Simulation summary

Mn4 Se8 Ti1 Zr1 (space group P-1) | MS-PBEl (remark: doubtful: it includes the strain energy of another functional's geometry) | energy of formation: -0.85 eV per atom
Ga2 In1 Sb3 (space group C222_1) | MACE-MPA-0 (machine-learned potential) | energy of formation: 0.01 eV per atom
Co1 Nb4 Ru5 (space group C2/m) | r2SCAN | energy of formation: -0.23 eV per atom
In5 P3 Sb2 (space group Imm2) | PET-OMat-S (machine-learned potential) | energy of formation: -0.15 eV per atom
Al1 P3 (space group R-3m) | PET-OMAD-S (machine-learned potential) | energy of formation: -0.25 eV per atom
Hf2 Sn1 (space group I4/mmm) | PBEsol | energy of formation: -0.38 eV per atom
Hf2 Mo1 O10 W1 (space group Pm) | PBEsol | energy of formation: -2.60 eV per atom
O5 Os1 P1 Ru1 (space group C2/c) | r2SCAN | energy of formation: -1.27 eV per atom
Hf2RhAl3 (space group R-3m) | TPSS (remark: doubtful: it includes the strain energy of another functional's geometry) | energy of formation: -0.68 eV per atom
Cu2 Mo1 Pt3 (space group P4/mmm) | r2SCAN+SOC (remark: doubtful: it includes the strain energy of another functional's geometry) | energy of formation: -0.24 eV per atom
Fe1 Ni4 (space group C2/m) | PBEsol | energy of formation: -0.03 eV per atom
In6 S4 Se3 Te1 (space group P1) | PBEsol | energy of formation: -0.48 eV per atom